DFT results

We ran r2SCAN ΔSCF on a Ga atom (neighbours O at 1.87, 1.87 and 1.91 Å; H at 1.51 Å; nearest metal In at 2.96 Å; 1.51 Å from the defect) at an O vacancy holding one H (charge -1; as H on metal; the missing O was bonded to 2 In and 1 Ga; nearest metals Zn at 1.7 Å, In at 2.0 Å, In at 2.5 Å, Zn at 3.0 Å and Ga at 3.5 Å) in amorphous InGaZnO4 (cooled at 270 K/ps) (remark: not checked against measurements; a learned potential made the glass; it may ionize in a larger cell; metals trap two of the electrons, and in HSE06 such forms are almost never as stable as charge +1; without the cell's charged background, about 0.2 eV higher per unit of positive charge) and found that its core-electron binding energy shift ΔCEBE of Ga 2p from the Ga mean in the defect-free film is -0.16 eV.